Computed values

[DFT (PBEsol)] β-Ga2O3, Ni interstitial (Ni_i), at the lowest point of the migration energy curve (remark: a rival form or path lies close; not checked against measurements): relaxation volume ΔV_rel of the +1 charge state, Fermi energy at the valence band edge = 10.6 Å3, relaxation volume for q = +1, EF at the CBM = 17.9 Å3
[LAK] γ-TiAl (P4/mmm) (remark: not checked against measurements): total Fermi surface area, summed over both spins = 33.4 Å⁻², Fermi velocity averaged over the Fermi surface = 4.81 ×10⁵ m/s, g(EF), electronic density of states per atom at the Fermi level = 0.744 states/(eV atom)
[TASK] C vacancy near the interface of SiO2 on 4H-SiC(1-100), in 4H-SiC, d = 5.6 Å from interface 1, site CN = 4 (Si) (remark: one site in one model; shallow levels aren't counted): favoured charge state with the Fermi energy at the 4H-SiC VBM = 2 e, lowest-formation-energy charge state at the 4H-SiC conduction band minimum = -4 e
[HSE06 hybrid DFT] baddeleyite (ZrO2), Co on the Zr site (Co_Zr), net spin moment: 5 μB for charge 0, 4 μB for charge -1: mass-weighted displacement ΔQ between charge states 0 and -1 = 2.93 amu^½ Å, maximum displacement of any atom between the q = 0 and q = -1 geometries = 0.26 angstrom
[r2SCAN+rVV10] clean Ru(0001), tricarbonyl(1,3-cyclohexadiene)ruthenium adsorbed on a full inhibitor layer of (dimethylamino)trimethylsilane (bound by SiMe3(NMe2) → SiC5H14N* + ½ H2; 1.9 per nm²), less one molecule per cell,, cell footprint 1.57 nm² (remark: not checked against measurements; the inhibitors move aside, over an unknown barrier): energy of molecular adsorption, with negative values meaning bound = -4.02 eV
[transition-state theory on r2SCAN+rVV10] amorphous silicon nitride with 20 at.% incorporated H (SiN:H, simulated as Si44N62H26), reaction Si-N + H2 → Si-H + H-N of one molecule with one Si-N bond, for cleavage of one 1.78 Å bond chosen for its low final-state energy, with attack on Si bound to 4 N and the leaving N bridging 3 Si at 124° and 124° to the cleaved bond (remark: not checked against measurements; the glass is a bond-switching model; other bonds change too; may be several orders of magnitude too high; no tunnelling or back reaction): log10(k/s⁻¹) at 25 °C, with the molecule already next to the bond = -8.5, log10 of the reaction rate per bond in s⁻¹ at 25 °C, in equilibrium with the gas at 1 bar = -16.2
[r2SCAN+rVV10] ScF3(100) at its fivefold site, reaction Sc(acac)3* → Sc vacancy + Sc(acac)3(g) at a top Sc atom (originally bonded to 5 F), 1.62 nm² cell (remark: not checked against measurements; a state may be metastable; includes a rearrangement of the surface; the vacancy's form may be peculiar to r2SCAN+rVV10): energy required for desorption of the etch product = 3.04 eV
[RPBE//rev-vdW-DF2] hexagonal NbSi2 (P6422), (10-12) surface plane, outer planes as cut: Si2/Si/NbSi/Nb at depths of 0.0/0.5/0.9/1.3 Å (remark: not checked against measurements): γ_surf (at mid-range chemical potentials) = 1.75 J/m2
[DD-RSH-CAM] diamond (C), P interstitial (P_i) (remark: a lower state may be missing; this method missed its lab check on levels): PL FWHM (300 K, electron capture, initial charge +1) = 0.35 eV
[r2SCAN+rVV10] bare a-InGaZnO4 surface, F atom (bonded to Mo, and to Ga of the surface) of intact adsorbed MoF6, surface concentration Γ = 0.86 nm⁻² (remark: one small patch, and a learned potential made the glass; partly dissociated, with a bond stretched by over 18%; a bond of the surface opens): F–Mo bond length = 2.29 angstrom, adsorbate–substrate bond distance d(F–Ga) = 1.83 angstrom, height z (z = 0 at the top heavy atom of the adsorbate-free surface) = 0.5 angstrom
[optB88-vdW//rev-vdW-DF2] cubic AlPd (P213), (110) surface plane, outer planes as cut: Al/AlPd/Pd/Pd at depths of 0.0/0.7/1.4/1.7 Å (remark: not checked against measurements): γ_surf = 1.71 J/m2
[HSE06 on r2SCAN+rVV10 geometries] Sr-doped Pbcn HfO2 (3.12 cat.% Sr) with compensating O vacancies on 1.56% of O sites, fully relaxed Hf31SrO63 supercell, one special quasi-random structure (remark: not checked against measurements): calculated bandgap energy (counting any defect levels) = 5.31 eV
[r2SCAN meta-GGA] non-crystalline In–Ga–Zn oxide with [In]:[Ga]:[Zn] = 4:1:1, In atom (neighbours O at 2.13, 2.15, 2.17 and 2.24 Å; H at 1.77 Å; nearest metal In at 3.08 Å; 1.77 Å from the defect) at interstitial H (charge -1; as H on metal; nearest metals In at 1.8 Å, In at 2.5 Å, In at 2.9 Å, Zn at 3.3 Å and Zn at 3.5 Å) (remark: not checked against measurements; a learned potential made the glass; usually not the lowest form at this charge; includes a lasting rearrangement of the glass; without the cell's charged background, about 0.2 eV higher per unit of positive charge; with the core hole its sign may differ): initial-state In 1s binding energy relative to the average for indium in the defect-free film = -0.02 eV, initial-state contribution to the In 1s binding energy shift, referenced to the same atom with no defect present = -0.17 eV
[r2SCAN ΔSCF on r2SCAN+rVV10 geometries] amorphous Si3N4 with 4.3 NH2 and 4.3 NH per nm², F atom (bonded to W; one of 5 alike) of intact adsorbed WF6, coverage 0.86 per nm² (remark: not checked against measurements; one small patch, and a learned potential made the glass; the surface is metastable, as it has a lower form; partly dissociated, with a bond stretched by over 18%): ΔBE_initial(F 1s) vs. F bonded to W in WF6(g) = -2.67 eV
[rev-vdW-DF2] clean Au(111), ordered monolayer of the carboxylic acid C13H26O2 (R-COOH → RCOO* + ½ H2, R = dodecyl), packing density 5.49 molecules/nm², 2 per supercell (remark: not checked against measurements; without the herringbone reconstruction): energy of reaction per attached molecule starting from the unfunctionalised substrate and the gas (negative if downhill) = -0.73 eV, energy change per unit area on reaction of the gas with the uncoated surface (negative if energy is released) = -4.0 eV/nm², work function of the surface without the monolayer = 5.47 eV
[r2SCAN+rVV10//rev-vdW-DF2] C2H4* on Al-terminated θ-CuAl2(001) (remark: the same calculation in rev-vdW-DF2 missed its lab check on binding energies): harmonic ΔG_ads at 200 °C, 10 Pa = -0.22 eV, harmonic ΔG_ads at 300 °C, 10 Pa = 0.03 eV, harmonic ΔG_ads at 400 °C, 10 Pa = 0.28 eV